Computed values

With r²SCAN, of the electrons alone, at long wavelengths, we obtain for NaNi2S3 (R-3m) a Δn of 1.535.